[DFT (r2SCAN)] BaSe2S (P-421m): bulk modulus B = 33 GPa
[r2SCAN+D4] trigonal lanthanum oxyselenide (P-3m1): rigidity modulus = 51 GPa, E-modulus = 132 GPa
[DFT (r2SCAN)] B20 PtAl: bulk modulus B = 204 GPa
[DFT (r2SCAN)] tetragonal Pt5CdAs(112) slab (P4/mmm): work function Φ = 5.13 eV
[DFT (r2SCAN)] tetragonal Dy5Hg2Bi (I4/mcm): atomic volume = 27.8 Å3/atom
[DFT (r2SCAN)] orthorhombic FePd5(131) slab (Cmmm): work function Φ = 4.97 eV
[DFT (r2SCAN)] tetragonal GaV2O4 (I4_1/amd): degree of elongation of the equilibrium particle shape = 1, equilibrium morphology flatness = 1.02, mean specific surface energy of the Wulff polyhedron = 1.364 J/m^2, formation energy of a 5 nm nanoparticle = -2.304 eV/atom
[r2SCAN+rVV10] orthorhombic ordered Mg0.75Cd0.25Se(010) slab (Pmn2_1): ionization potential = 6.44 eV
[DD-RSH-CAM with spin-orbit coupling] trigonal ordered Mg0.8Hg0.2Se (P3m1): computed electronic band gap = 2.13 eV
[DFT (r2SCAN)] La5Mn5O16 (P1): volumetric mass density = 6.59 g/cc, E_compound − E_competing phases = 3 meV/atom, cohesive energy = 6.09 eV/atom, electronic DOS g(E_F) = 0.09 per eV per atom
[DFT (r2SCAN)] orthorhombic V2Sb (Pmmn): maximum local magnetic moment = 2.11 μB, saturation magnetisation μ_0M_s = 0.00 T, absolute value of the spin polarization at E_F = 0.00 %
[DFT (r2SCAN)] Sr16Pd19Zn12B (P-6m2), no spin: formation energy = -0.56 eV/atom
[r2SCAN+U] triclinic Ni8Co3Ge(PO4)8 (P1): atomic volume = 11.1 Å3/atom
[DFT (r2SCAN)] tetragonal La4YN5 (I4/m): formation energy = -1.57 eV/atom
[DFT (r2SCAN)] tetragonal LaMgSi2 (I4_1/amd): bulk modulus B = 75 GPa
[r2SCAN+rVV10] orthorhombic Li13Mg3 (Amm2): formation energy = -0.01 eV/atom